Calculated properties

SnCSi6 [I212121] | GFN1-xTB (tight binding) (remark: doubtful: the cell and its end members may not have kept one structure) | energy of mixing ΔE_mix (reference states: CSi3 and SnSi3, both in space group P-4m2) -16.67 meV/atom